Simulation summary

Task: estimate the PBEsol result for CoRu in R3̄m (remark: not the ground state).
Answer: volume 12 Å³/atom

Q: What does LDA give for TaNbRu6 in P4/mmm (+1.6% biaxial strain in the (001) plane)?
A: The density of states within about 0.2 eV of the Fermi level is 1.143 states/eV per atom and the mean in-plane stress, positive in tension is 6.088 GPa.

Q: What does PET-OMAD-S (machine-learned potential) give for C₃Ge in P4̄m2?
A: The elastic constant C44 is 246.5 GPa, the Poisson's ratio (Hill average) is 0.170, the Vickers hardness (empirical estimate) is 33.62 GPa, the longitudinal speed of sound in a polycrystal is 10.29 km/s, the transverse speed of sound in a polycrystal is 6.486 km/s and the elastic Debye temperature is 1040 K.

Task: estimate the PET-MAD-S 1.6 (machine-learned potential) result for ordered Hg₀.₈Zn₀.₂S in R3m.
Answer: formation energy -0.4 eV/atom

Q: What does PBEsol give for GdB3C3 in R3m (remark: doubtful)?
A: The largest spin moment on one atom is 6.782 μB.

Task: estimate the PBE result for ordered Mg₀.₅Zn₀.₅O in P3m1 (uniaxial [0001] strain of +1%).
Answer: energy relative to the unstrained cell 0.428 meV/atom and uniaxial stress, positive in tension 1.086 GPa

Q: What does PBE give for ordered Mg₀.₅Cd₀.₅PbO₂ in Pm (shear strain of +1.8% between the [001] and [010] directions) (remark: without LO-TO splitting)?
A: The highest zone-center phonon is 559 cm-1.

Q: What does PET-OMat-S (machine-learned potential) give for LiOPS in P3m1?
A: The volume is 13 Å³/atom.

Q: What does r²SCAN give for Au₂In₃Pd in Cmmm ((100) biaxial strain, ε = -1%)?
A: The lattice constant a is 9.611 Å, the lattice constant b is 14.34 Å, the lattice constant c is 3.752 Å, the density is 10.85 g/cm³, the mean distance to the nearest neighbour is 2.755 Å and the shortest distance from In to its first shell of neighbours is 2.694 Å.

Q: What does PBE give for AlMnPtSn in F4̄3m?
A: The formation energy is 0.0 eV/atom.

Q: What does LDA give for ordered Ba₀.₅Sr₀.₅RuO₃ in Imm2 ((001) biaxial strain, ε = -2%)?
A: The lattice constant a is 5.398 Å, the lattice constant b is 7.627 Å, the lattice constant c is 5.649 Å, the density is 7.470 g/cm³, the mean distance to the nearest neighbour is 2.062 Å and the shortest distance from Ru to its first shell of neighbours is 1.917 Å.

Task: estimate the MACE-MPA-0 (machine-learned potential) result for Hf₂N₃V in P3̄m1.
Answer: lowest optical phonon at the zone centre (negative if imaginary) 62.23 cm⁻¹

Task: estimate the PBEsol result for vanadium aluminium carbide MAX phase in P6₃/mmc.
Answer: volume 12 Å³/atom

Experiment gives unstrained SrTiO3 (cubic perovskite, Pm-3m) a smallest direct gap of 3.75 eV (Γ-Γ).
Task: estimate the HSE06 result for cubic strontium titanium oxide (uniaxial [110] strain of -1%).
Answer: computed smallest direct gap 3.670 eV

In experiments on Mg3Sb2 (P-3m1), the band gap is 0.82 eV (0 K).
Q: What does PBE give for Mg3Sb2 in P-3m1 (remark: doubtful: the gap is so narrow that the bands may be crossed or inverted)?
A: The computed band gap is 0.1 eV.

Task: estimate the r²SCAN result for C₂NbTl in P6₃mc.
Answer: computed smallest direct gap 0.672 eV